Computed values

harmonic transition-state theory on r2SCAN+rVV10//rev-vdW-DF2 run on CCHCHCHC(C)CHC* + O* → CCHC(C)CHCCHC* + OH* step on the (10-11) surface of Ru (remark: the same calculation in rev-vdW-DF2 missed its lab check on barriers) finished: log10 of the forward rate constant in site⁻¹ s⁻¹ at 200 °C and unit coverages = -1.7, log10 of the forward rate constant in site⁻¹ s⁻¹ at 300 °C and unit coverages = 0.9, log10 of the forward rate constant in site⁻¹ s⁻¹ at 400 °C and unit coverages = 2.8, log10 of the reverse reaction rate per site in s⁻¹ at unit coverages and 300 °C = 1.6
harmonic transition-state theory on optB88-vdW//rev-vdW-DF2 run on decomposition of surface-bound SiHF2 to surface-bound SiF2 and hydrogen adatom on Mo(321) (remark: the same calculation in rev-vdW-DF2 missed its lab check on barriers) finished: 200 °C forward rate constant, log10(k/s⁻¹) = 12.0, 300 °C forward rate constant, log10(k/s⁻¹) = 12.3, 400 °C forward rate constant, log10(k/s⁻¹) = 12.5, log10 of the reverse reaction rate per site in s⁻¹ at unit coverages and 300 °C = 9.3